{"compound": "TiCuGd2O6", "space_group": "Pmc21", "method": "derived from displacements and Berry phases for the dielectric response (r²SCAN+U)", "average frequency of the IR-active modes [cm-1]": 201}
{"compound": "VNbTiO6", "space_group": "P21", "method": "derived from displacements and Berry phases for the dielectric response (r²SCAN)", "average frequency of the IR-active modes [cm-1]": 115}
{"compound": "ferric titanate", "space_group": "Cc", "method": "derived from displacements and Berry phases for the dielectric response (r²SCAN+U)", "average frequency of the IR-active modes [cm-1]": 276}
{"compound": "V2TiO6", "space_group": "C2/m", "method": "derived from displacements and Berry phases for the dielectric response (r²SCAN+U)", "average frequency of the IR-active modes [cm-1]": 199}
{"compound": "nickel tantalate", "space_group": "P42/mnm", "method": "derived from displacements and Berry phases for the dielectric response (r²SCAN+U)", "average frequency of the IR-active modes [cm-1]": 256}
{"compound": "gadolinium(III) oxide", "space_group": "C2/m", "method": "derived from displacements and Berry phases for the dielectric response (r²SCAN)", "average frequency of the IR-active modes [cm-1]": 123}